First-principles data

Q: What does r²SCAN+rVV10 give for initially clean rutile SnO2(110) with 2.3 adsorbed HF molecules per nm² (1.29 nm² slab cell) (remark: sensitive to the slab's thickness)?
A: The mean atoms-in-molecules (AIM) charge by Bader partitioning for added F with Sn coordination number 1 is -0.75 e and the mean F-Sn bond length for added F bonded to 1 Sn is 1.957 angstrom.

Task: estimate the r²SCAN+rVV10 result for the (0001) face of β-Si3N4 (6.0 OH + 6.0 NH per nm²) after adsorption of 2.7 HF per nm² (1.50 nm² slab cell) (remark: a rebuilt layer, which a real surface needn't reach; the starting surface has a lower form).
Answer: mean atoms-in-molecules (AIM) charge by Bader partitioning for added F with Si coordination number 1 -0.89 e and mean F-Si bond length for added F bonded to 1 Si 1.601 angstrom

Q: What does r²SCAN+rVV10 give for initially bare InP(110), after adsorbing 24.5 O per nm² (1.47 nm² cell) (remark: a rebuilt layer, which a real surface needn't reach)?
A: The mean q_Bader(O) for added O bonded to 1 In and 1 P is -1.47 e, the mean In–O bond length for added O bonded to 1 In and 1 P is 2.080 angstrom and the mean O-P bond length for added O bonded to 1 In and 1 P is 1.538 angstrom.

Task: estimate the r²SCAN+rVV10 result for pristine hexagonal-phase La2O3(0001) slab after HCl adsorption at 11.6 per nm² (1.20 nm² slab cell) (remark: a rebuilt layer, which a real surface needn't reach).
Answer: mean atoms-in-molecules (AIM) charge by Bader partitioning for added Cl with La coordination number 2 -0.76 e and mean Cl-La bond length for added Cl bonded to 2 La 2.953 angstrom

Q: What does r²SCAN+rVV10 give for initially clean monoclinic WO3(001) with 3.7 HCl per nm² adsorbed (1.08 nm² slab cell)?
A: The mean atoms-in-molecules (AIM) charge by Bader partitioning for added H with O coordination number 1 is 0.64 e and the mean H-O bond length for added H bonded to 1 O is 1.004 angstrom.

Task: estimate the r²SCAN+rVV10 result for germanium (111), monolayer hydrogen-terminated (one H per top Ge atom), after 0.8 H per nm² are replaced by bromine (1.25 nm² slab cell).
Answer: mean atoms-in-molecules (AIM) charge by Bader partitioning for added Br with Ge coordination number 1 -0.49 e and mean Br-Ge bond length for added Br bonded to 1 Ge 2.356 angstrom

Q: What does r²SCAN+rVV10 give for 2D MoS2 (one monolayer thick) after uptake of 5.7 H atoms per nm² (1.40 nm² slab cell) (remark: a rebuilt layer, which a real surface needn't reach; its electronic state is in doubt)?
A: The mean atoms-in-molecules (AIM) charge by Bader partitioning for added H with S coordination number 1 is 0.05 e and the mean H-S bond length for added H bonded to 1 S is 1.363 angstrom.

Task: estimate the r²SCAN+rVV10 result for I/W(110) with 7.1 I atoms nm⁻² adsorbed on the originally clean surface (0.85 nm² slab cell).
Answer: mean atoms-in-molecules (AIM) charge by Bader partitioning for added I with W coordination number 3 -0.40 e and mean I-W bond length for added I bonded to 3 W 2.883 angstrom

Task: estimate the r²SCAN+rVV10 result for AlN(0001) with 75% of the surface Al atoms terminated by OH and 25% by H2O, after adsorption of 4.0 HF/nm² (1.00 nm² slab cell) (remark: a rebuilt layer, which a real surface needn't reach; the polar slab has an unscreened field; the starting surface has a lower form).
Answer: mean atoms-in-molecules (AIM) charge by Bader partitioning for added F with Al coordination number 1 -0.89 e and mean F-Al bond length for added F bonded to 1 Al 1.685 angstrom

Q: What does r²SCAN+rVV10 give for Si(111), with one OH on each top Si atom, after replacing 5.2 OH per nm² by F (1.15 nm² cell)?
A: The mean atoms-in-molecules (AIM) charge by Bader partitioning for added F with Si coordination number 1 is -0.87 e and the mean F-Si bond length for added F bonded to 1 Si is 1.609 angstrom.

Task: estimate the r²SCAN+rVV10 result for Br/Al(100) with 3.1 Br atoms nm⁻² adsorbed on the originally clean surface (1.27 nm² slab cell) (remark: a rebuilt layer, which a real surface needn't reach).
Answer: mean atoms-in-molecules (AIM) charge by Bader partitioning for added Br with Al coordination number 2 -0.84 e and mean Br-Al bond length for added Br bonded to 2 Al 2.516 angstrom

Task: estimate the r²SCAN+rVV10 result for an initially bare α-MoO3(010) slab carrying 10.8 adsorbed HBr per nm² (1.29 nm² slab cell) (remark: a rebuilt layer, which a real surface needn't reach; the slab may be too thin).
Answer: mean atoms-in-molecules (AIM) charge by Bader partitioning for added Br with Mo coordination number 1 -0.30 e and mean Br-Mo bond length for added Br bonded to 1 Mo 2.426 angstrom

Q: What does r²SCAN+rVV10 give for a rearranged configuration of clean monoclinic ZrO2(001) after HBr adsorption at 0.9 molecules/nm² (1.07 nm² slab cell)?
A: The mean atoms-in-molecules (AIM) charge by Bader partitioning for added Br with Zr coordination number 2 is -0.68 e and the mean Br-Zr bond length for added Br bonded to 2 Zr is 2.810 angstrom.

Task: estimate the r²SCAN+rVV10 result for O/Ta(110) with 4.3 O atoms nm⁻² adsorbed on the originally clean surface (0.92 nm² slab cell).
Answer: mean atoms-in-molecules (AIM) charge by Bader partitioning for added O with Ta coordination number 3 -1.28 e and mean O-Ta bond length for added O bonded to 3 Ta 2.036 angstrom

Task: estimate the r²SCAN+rVV10 result for N/Mo(211) with 2.1 N atoms nm⁻² adsorbed on the originally clean surface (0.97 nm² slab cell) (remark: its electronic state is in doubt; r2SCAN+rVV10's magnetism here may be an artefact).
Answer: mean atoms-in-molecules (AIM) charge by Bader partitioning for added N with Mo coordination number 4 -1.36 e and mean N-Mo bond length for added N bonded to 4 Mo 2.074 angstrom

Q: What does r²SCAN+rVV10 give for 4H-SiC(000-1), with one H on each top C atom, after replacing 6.1 H per nm² by I (0.98 nm² cell) (remark: on the hexagonally stacked one of this polytype's two terraces)?
A: The mean atoms-in-molecules (AIM) charge by Bader partitioning for added I with C coordination number 1 is 0.04 e and the mean I-C bond length for added I bonded to 1 C is 2.202 angstrom.

Q: What does r²SCAN+rVV10 give for GaN(10-10), with one OH on each top Ga and one H on each top N, after adsorbing 6.1 HCl per nm² (0.99 nm² cell) (remark: a rebuilt layer, which a real surface needn't reach)?
A: The mean atoms-in-molecules (AIM) charge by Bader partitioning for added H with N coordination number 1 is 0.42 e and the mean H-N bond length for added H bonded to 1 N is 1.025 angstrom.

Q: What does r²SCAN+rVV10 give for ZrN (100) surface, bare before adsorption, with 2.4 × 10¹⁴ H atoms/cm² adsorbed (0.84 nm² slab cell)?
A: The mean atoms-in-molecules (AIM) charge by Bader partitioning for added H with Zr coordination number 1 is -0.62 e and the mean H-Zr bond length for added H bonded to 1 Zr is 1.926 angstrom.

Task: estimate the r²SCAN+rVV10 result for F/Ru(10-10) with 17.4 F atoms nm⁻² adsorbed on the originally clean surface (0.92 nm² slab cell) (remark: a rebuilt layer, which a real surface needn't reach; its electronic state is in doubt; r2SCAN+rVV10's magnetism here may be an artefact).
Answer: mean atoms-in-molecules (AIM) charge by Bader partitioning for added F with Ru coordination number 2 -0.58 e and mean F-Ru bond length for added F bonded to 2 Ru 2.066 angstrom